Computed values

- aqueous [VF2(OH)2(H2O)2]⁻, distorted octahedral, triplet: ωB97M-V/SMD//B3LYP-D4 with no outer waters IAO partial charge of V 1.45 e, average net charge per F ligand from IAO population analysis -0.73 e, average net charge per OH⁻ ligand from IAO population analysis -0.60 e, mean net charge per inner-sphere water molecule in the intrinsic atomic orbital basis 0.11 e, max q_IAO(H) 0.428 e, atomic spin population of vanadium 1.95